DFT results

## Ti8Sr5Ba3O24 [P4/mmm, No. 123], neutral titanium antisite on the strontium site (site 2 of 4), 40-atom cell
rSCAN results
total spin magnetic moment of the cell: 2 μB
highest spin moment of any atom: 1.661 μB

## Na3Fr2I5 [C2/m, No. 12], magnesium at the sodium position (6-fold site), 1 in 9
DFT-r2SCAN results
total spin magnetic moment of the cell: 1 μB

## MnI4 [P-1], neutral I vacancy (1-fold site), 30-atom cell
r2SCAN+rVV10 results
total spin magnetic moment of the cell: 19 μB
highest spin moment of any atom: 3.967 μB

## delafossite AlCuO2 [R-3m, No. 166], mercury at the aluminum position, 1 in 7
DFT-r2SCAN results
total spin magnetic moment of the cell: 1 μB
highest spin moment of any atom: 0.131 μB

## AuNa3O2 [P42/mnm, No. 136], manganese at the gold position, 1 in 8
DFT-PBEsol results
total spin magnetic moment of the cell: 4 μB
highest spin moment of any atom: 3.298 μB

## AlGa5P3Sb3 [Pmm2, No. 25], neutral aluminum antisite on the phosphorus site (site 3 of 3), 24-atom cell
DFT-r2SCAN results
remark: doubtful: the moment doesn't fit the electron count, so bands are partly filled on this k-mesh
total spin magnetic moment of the cell: 0.815 μB
highest spin moment of any atom: 0.150 μB

## L12 AuCu3 [Pm-3m], Fe substituting for Au, 1 in 8
DFT-PBEsol results
remark: doubtful
total spin magnetic moment of the cell: 2.441 μB

## SnAl2CdO6 [R3, No. 146], neutral aluminum antisite on the tin site, 40-atom cell
TPSS results
total spin magnetic moment of the cell: 0.999 μB
highest spin moment of any atom: 0.074 μB

## Rb2AsP2 [Fmmm, No. 69], neutral rubidium vacancy (8-fold site), 50-atom cell
DFT (LDA) results
remark: doubtful
total spin magnetic moment of the cell: 0.001 μB
highest spin moment of any atom: 0.000 μB

## TaKO3 [Pm-3m, No. 221], chromium at the tantalum position, 25% Cr
PBEsol+SOC results
total spin magnetic moment of the cell: 0.997 μB
highest spin moment of any atom: 0.899 μB
maximum absolute m_orb over all atomic sites: 0.098 μB

## HfH2Se2 [P-1, No. 2], neutral selenium vacancy, 35-atom cell
SCAN results
remark: doubtful
total spin magnetic moment of the cell: 0.333 μB
highest spin moment of any atom: 0.042 μB

## NiCrP [P-62m, No. 189], sulfur at the phosphorus position (9-fold site), 1 in 9
HISS results
total spin magnetic moment of the cell: 28.07 μB
highest spin moment of any atom: 3.516 μB

## argyrodite Li6PO5Cl, neutral lithium vacancy, 52-atom cell
BEEF-vdW results
total spin magnetic moment of the cell: 1 μB
highest spin moment of any atom: 0.627 μB

## B1 CdS, vanadium at the cadmium position, 12.5% V
DFT-r2SCAN results
total spin magnetic moment of the cell: 2.962 μB
highest spin moment of any atom: 2.633 μB

## Ba2CN2BrI [Cm, No. 8], neutral nitrogen antisite on the bromine site, 28-atom cell
TASK results
total spin magnetic moment of the cell: 1.998 μB

## ScCr2AlS6 [R3], Ga substituting for Al, 1 in 4
r2SCAN+rVV10 results
total spin magnetic moment of the cell: 24 μB
highest spin moment of any atom: 2.886 μB

## BaTiO3 [Amm2], neutral Ti-on-Ba antisite, 30-atom cell
mBJ results
total spin magnetic moment of the cell: 2 μB
highest spin moment of any atom: 1.369 μB

## MgCd2ZnTe4 [R3m], Sb substituting for Te (next to 1 Cd and 3 Zn), 1 in 16
DFT-PBEsol results
remark: doubtful
total spin magnetic moment of the cell: 0.443 μB
highest spin moment of any atom: 0.064 μB

## AlTi4N3 MAX phase, bromine at the nitrogen position (site 2 of 2), 4.17% Br
DFT-PBEsol results
remark: doubtful: the moment doesn't fit the electron count, so bands are partly filled on this k-mesh
total spin magnetic moment of the cell: 1.435 μB
highest spin moment of any atom: 0.054 μB

## Zr2BiNaO6 [R3, No. 146], nitrogen at the oxygen position (4-fold site), 1 in 18
r2SCAN+D3(BJ) results
total spin magnetic moment of the cell: 1 μB
highest spin moment of any atom: 0.743 μB

## PbInClI2, tellurium at the iodine position in a sheet, 25% Te
DFT-PBEsol results
remark: doubtful
total spin magnetic moment of the cell: 0.334 μB
highest spin moment of any atom: 0.079 μB

## corundum (Al2O3), platinum at the aluminum position, 1 in 16
mBJ results
total spin magnetic moment of the cell: 1 μB
highest spin moment of any atom: 0.618 μB

## CuRb2Br3 [Pnma, No. 62], sulfur at the bromine position (site 1 of 3), 1 in 24
r2SCAN+D3(BJ)-ATM results
total spin magnetic moment of the cell: 0.985 μB
highest spin moment of any atom: 0.316 μB

## gamma-Mg2GeO4, cadmium at the germanium position, 1 in 8
optPBE-vdW results
total spin magnetic moment of the cell: 1.999 μB
highest spin moment of any atom: 0.246 μB

## Mg3V2O8 [Cmce], Br substituting for O (site 1 of 3), 1 in 16
DFT-PBEsol results
total spin magnetic moment of the cell: 1 μB
highest spin moment of any atom: 0.676 μB

## NiMgO2 [Pmmm, No. 47], iron at the nickel position, 1 in 8
DFT-r2SCAN results
total spin magnetic moment of the cell: 2 μB
highest spin moment of any atom: 3.411 μB

## ZrHf3S5Te3 [Pm, No. 6], neutral sulfur vacancy (site 2 of 5), 24-atom cell
rVV10 results
remark: doubtful: the moment doesn't fit the electron count, so bands are partly filled on this k-mesh
total spin magnetic moment of the cell: 1.614 μB
highest spin moment of any atom: 0.243 μB

## FeCl3 [P1, No. 1], tellurium at the chlorine position (site 3 of 6), 1 in 24
rVV10 results
total spin magnetic moment of the cell: 1 μB
highest spin moment of any atom: 3.583 μB

## Zr3Ba2O8 [C2/m, No. 12], neutral barium vacancy, 26-atom cell
DFT-r2SCAN results
total spin magnetic moment of the cell: 2 μB
highest spin moment of any atom: 0.792 μB

## AlIn2Sc4N7 [Cm, No. 8], neutral scandium vacancy (site 1 of 4), 42-atom cell
DFT-PBEsol results
remark: doubtful: the cell isn't fully relaxed
total spin magnetic moment of the cell: 0.000 μB
highest spin moment of any atom: 0.000 μB

## ordered CdSe0.5Te0.5 [Pmm2, No. 25], neutral cadmium vacancy (site 5 of 6), 24-atom cell
MS0 results
remark: doubtful
total spin magnetic moment of the cell: 0.296 μB
highest spin moment of any atom: 0.037 μB

## Al6In2AsSb7 [P3m1, No. 156], tin at the antimony position (site 6 of 7), 1 in 28
DFT-HSE06 results
remark: doubtful
total spin magnetic moment of the cell: 0.000 μB
highest spin moment of any atom: 0.000 μB